crystal, case, method, remark, result
Ti_i in amorphous Ta50Si20N30, "largest-void insertion with ionic relaxation, mean of the per-site values", PBEsol on r2SCAN geometries, "the same calculation in r2SCAN missed its lab check; a learned potential made the glass; an estimate, as the glass settled further at some sites; other atoms move most in some hops; single hops understate the barrier to diffusion", "transition-state solution energy for the easiest hop, relative to bulk titanium 0.92 eV"
an extra P atom in amorphous Cu50Zr50, "relaxed from the largest voids, mean over sites", RPBE on r2SCAN geometries, not checked against measurements; a learned potential made the glass; some hops end in hardly any well, "transition-state solution energy for the easiest hop, relative to bulk phosphorus -1.23 eV"
In_i in amorphous TaN, "largest-void insertion with ionic relaxation, mean of the per-site values", RPBE on r2SCAN geometries, "the same calculation in r2SCAN missed its lab check; a learned potential made the glass; an estimate, as the glass settled further at some sites; single hops understate the barrier to diffusion", "transition-state solution energy for the easiest hop, relative to bulk indium 5.42 eV"
P_i in amorphous W2C, "largest-void insertion with ionic relaxation, mean of the per-site values", RPBE on r2SCAN geometries, "the same calculation in r2SCAN missed its lab check; a learned potential made the glass; an estimate, as the glass settled further at some sites; the glass settled further at some sites; single hops understate the barrier to diffusion", "transition-state solution energy for the easiest hop, relative to bulk phosphorus 1.77 eV"
an extra Be atom in amorphous Ta4N5, "relaxed from the largest voids, mean over sites", RPBE on r2SCAN geometries, "the same calculation in r2SCAN missed its lab check; a learned potential made the glass; an estimate, as the glass settled further at some sites; single hops understate the barrier to diffusion", "transition-state solution energy for the easiest hop, relative to bulk beryllium 0.79 eV"
Pt_i in amorphous TaN, "largest-void insertion with ionic relaxation, mean of the per-site values", PBEsol on r2SCAN geometries, "the same calculation in r2SCAN missed its lab check; a learned potential made the glass; other atoms move most in some hops; an estimate, as the glass settled further at some sites; single hops understate the barrier to diffusion", "transition-state solution energy for the easiest hop, relative to bulk platinum 2.35 eV"
Au_i in amorphous Ru72B28, "largest-void insertion with ionic relaxation, mean of the per-site values", RPBE on r2SCAN geometries, not checked against measurements; a learned potential made the glass; some hops end in hardly any well, "transition-state solution energy for the easiest hop, relative to bulk gold 4.07 eV"
Zr_i in amorphous Ti42C17N41, "largest-void insertion with ionic relaxation, mean of the per-site values", RPBE on r2SCAN geometries, the same calculation in r2SCAN missed its lab check; a learned potential made the glass; other atoms move most in some hops; single hops understate the barrier to diffusion, "transition-state solution energy for the easiest hop, relative to bulk zirconium -0.34 eV"